Calculated properties

| crystal | space group | system | functional | WF [eV] |
|---|---|---|---|---|
| monoclinic CoCu | #12 | (100) surface, 12.3 Å film | DFT (PBE) | 4.85 |
| tetragonal CaCoNiAs<sub>2</sub> | #119 | (100) surface, 4.0 Å film | WC | 4.50 |